A (11-20) slab of ZrIrAs (P-6m2, #187) (10.8-Å-thick slab) was studied in DFT-PBEsol, where its work function equals 4.2 eV.